DFT results

With r²SCAN+rVV10, we obtain for K9Na3CdBe5F24 (space group R3) a magnetic moment per atom of 0.0 μB/atom.

Calculations on HgZnGa4O8 (space group F-43m) with r²SCAN yield a modulus of rigidity (G) of 61 GPa and an elastic modulus (E) of 165 GPa.

Calculations on Ga$_5$InN$_6$ (space group P31m, No. 157) with HSE06 yield a calculated band gap E$_g$ of 2.6 eV.

Calculations on NaKP$_6$ (space group P1, No. 1) with HSE06 yield a calculated direct band gap of 2.48 eV.

Calculations on WIn$_2$N$_4$ (space group P4$_1$22, No. 91) with r²SCAN+rVV10 yield a cell volume per atom of 13 Å^3/atom.

Calculations on Ta$_4$SrO$_8$ (space group Pmm2, No. 25) with r²SCAN, from the optical spectrum yield a plasma frequency of the Drude term of 2.07 eV.

With HSEsol, we obtain for TiNaOF$_3$ (space group P2$_1$/c, No. 14) a calculated direct band gap of 4.44 eV, a density of 3.13 g/cc and a decomposition energy ΔE$_d$ (compound minus competing phases) of 44 meV/atom.

With r²SCAN+U, we obtain for TiNiO$_4$ (space group I4$_1$md, No. 109) a magnetic moment per atom of 0.0 μB/atom.

With Meep, on r²SCAN with the gap of HSE06, we obtain for MnNi$_2$S$_3$ (space group R$\bar{3}$c, No. 167) a wire-grid polarisation extinction ratio for 193 nm light of 37.1 dB and a WGP transmission T (λ = 193 nm) of 25 %.

With r²SCAN, we obtain for Pb2GeO6 (space group P321) a formation enthalpy of -1.2 eV atom⁻¹.

With r²SCAN, we obtain for Hf$_3$Ba$_2$O$_8$ (space group C2/m, No. 12) a r2SCAN-BTE phonon thermal conductivity at 300 K, maximised over all directions of 6.98 W m⁻¹ K⁻¹.

Calculations on Li$_2$RbI$_2$Br (space group Pmn2$_1$, No. 31) with r²SCAN yield an electronic contribution to the dielectric constant from r2SCAN of 2.76.

Calculations on Zr10Al9C16 (space group P63/mmc) with r²SCAN yield a formation enthalpy of -0.7 eV atom⁻¹.

Calculations on CuSnF6 (space group P-1) with HSE06 (remark: without scattering by spins) yield a 300 K lattice thermal conductivity (LTC) along a from the Peierls–Boltzmann equation using HSE06 of 3.02 W m⁻¹ K⁻¹, a lattice contribution to the thermal conductivity along b at 300 K (Boltzmann transport, HSE06 hybrid functional) of 2.23 W m⁻¹ K⁻¹, a phonon thermal conductivity along c at 300 K from Boltzmann transport calculations with the HSE06 hybrid functional of 3.67 W m⁻¹ K⁻¹, a direction-averaged LTC in the isotopically pure limit at 300 K (phonon BTE at the HSE06 level) of 2.83 W m⁻¹ K⁻¹ and a highest principal lattice thermal conductivity at 300 K from the Peierls–Boltzmann equation with the HSE06 hybrid functional of 3.69 W m⁻¹ K⁻¹.

With HSE06, we obtain for CuTlCs$_2$SiTe$_4$ (space group P2$_1$2$_1$2$_1$, No. 19) a formation enthalpy of -0.6 eV atom⁻¹.

With r²SCAN, we obtain for Mg$_4$P$_{10}$Te (space group F$\bar{4}$3m, No. 216) a magnetic moment per atom of 0.0 μB/atom.

Calculations on TmTa3B8 (space group P6/mmm) with r²SCAN yield a formation enthalpy of -0.8 eV atom⁻¹.

Calculations on Li$_{11}$NaP$_4$ (space group P3m1, No. 156) with r²SCAN+rVV10, quasi-harmonic to first order yield a thermal pressure coefficient αK_T at 300 K calculated with r²SCAN of 2.76 MPa/K, an average Grüneisen parameter at 300 K (r2SCAN) of 1.23 and an average linear CTE at 300 K (r2SCAN) of 24.7 10⁻⁶/K.

Calculations on Bi$_2$DyO$_4$Cl (space group P4/mmm, No. 123) with r²SCAN yield a λ (r2SCAN, electron doping of 0.05 e/atom) of 0.25, an α²F-weighted log-average phonon energy from r2SCAN with 0.05 excess electrons per atom of 21.7 meV, a T$_c$ (anisotropic, r2SCAN, 0.05 e⁻/atom doping) of 0.0 K and a superconducting critical temperature T$_c$ with 0.05 added electrons per atom in r2SCAN of 0.0 K.

With r²SCAN, we obtain for TiCeN$_2$ (space group R$\bar{3}$m, No. 166) a modulus of rigidity (G) of 125 GPa and an elastic modulus (E) of 313 GPa.

With r²SCAN+rVV10, we obtain for Bi$_2$Ba (space group I4/mmm, No. 139) a density of 7.48 g/cc, a decomposition energy ΔE$_d$ (compound minus competing phases) of 126 meV/atom, a cohesive energy of 3.11 eV atom⁻¹ and an electronic DOS g(E$_F$) of 0.39 per eV per atom.

With r²SCAN, we obtain for NbTi$_4$C$_3$N$_2$(31$\bar{2}$) (space group C2/m, No. 12) an E$_{vac}$ − E$_F$ of 3.4 eV.

Calculations on NbHf$_6$N$_7$ (space group R3m, No. 160) with r²SCAN yield a formation enthalpy of -1.8 eV atom⁻¹.

With r²SCAN, we obtain for rock-salt ZrN (space group Fm-3m) (spin-orbit: if heavy) a r2SCAN resistivity of a square wire of width 8 nm at 300 K, including any spin-orbit correction of 20.8 μΩ cm.

With r²SCAN, we obtain for BiTiF7 (space group P21) a magnetic moment per atom of 0.0 μB/atom.

With r²SCAN, we obtain for CdGe$_6$Te$_7$ (space group R3, No. 146) a bulk modulus B of 29 GPa.

Calculations on AlIn$_3$Li$_4$Si$_4$ (space group P$\bar{4}$3m, No. 215) (carriers: holes) with a thermal average over PBEsol's bands (fitted to HSE06's, with spin-orbit coupling) yield a HSE06 hole conductivity mass m*$_{cond}$ of 0.291 m0.

With PBEsol, we obtain for AuLi (space group P4/mmm, No. 123) a calculated band gap E$_g$ of 0.0 eV.

With r²SCAN, we obtain for PbCs$_2$Si (space group I$\bar{4}$2d, No. 122) an electronic contribution to the dielectric constant from r2SCAN of 7.21.

With r²SCAN, we obtain for Th4C3N (space group R-3m) a density of 10.69 g/cc, a decomposition energy ΔE$_d$ (compound minus competing phases) of 3 meV/atom, a cohesive energy of 7.18 eV atom⁻¹ and an electronic DOS g(E$_F$) of 0.30 per eV per atom.

Calculations on Mo$_4$TaTiSc$_4$C$_{10}$ (space group R$\bar{3}$m, No. 166) with r²SCAN yield a formation enthalpy of -0.6 eV atom⁻¹.

Calculations on NaYSnS4 (space group P2/c) with HSEsol yield a formation enthalpy of -1.3 eV atom⁻¹.